| compound | space group | case | functional | remark | result |
|---|---|---|---|---|---|
| C6H6N2O2Te | P-1 | P = 1.5 GPa | r2SCAN+D4+SOC | - | average electron effective mass 2.39 m_0 |
| Ni8Zn | I4/mmm | -1% uniaxial strain along [110] | DFT (r2SCAN) | - | average DOS within approximately ±0.2 eV of the Fermi level 1.146 states/eV per atom; DOS spin polarization near EF -70.34 %; largest on-site spin moment 0.614 Bohr magnetons |
| CdMg7S6Se2 | P3m1 | - | SevenNet-l3i5 (machine-learned potential) | - | bulk modulus B0 52 GPa |
| manganese gallium germanide Mn5Ga2Ge | I-4m2 | ε_biax = +1% in the (001) plane | DFT (r2SCAN) | not the ground state | average DOS within approximately ±0.4 eV of the Fermi level 0.691 states/eV per atom; largest on-site spin moment 3.880 Bohr magnetons; elastic strain energy 0.823 meV atom⁻¹; ⟨σ∥⟩ (tension positive) 0.983 GPa |
| Cd7Se3Te4 | R3m | +2.4% shear deformation between [1-100] and [0001] | bond-order (force field) | - | elastic strain energy 0.950 meV atom⁻¹; τ 0.406 GPa |
| titanium platinum oxide TiPtO4 | Immm | - | DFT (LDA) | doubtful: it includes the strain energy of another functional's geometry | formation energy -2.20 eV per atom |
| indium gallium scandium nitride InGa2Sc3N6 | Amm2 | - | PET-OMat-S (machine-learned potential) | - | formation energy -0.93 eV per atom |
| intermetallic PtCo4Al5 | P4/m | - | PET-OMat-S (machine-learned potential) | - | elastic modulus C44 122.5 GPa; νH 0.344; polycrystalline longitudinal sound velocity 5.705 km s⁻¹; transverse sound velocity vt of the polycrystalline aggregate 2.783 km s⁻¹; Debye characteristic temperature from elastic data 403.5 K |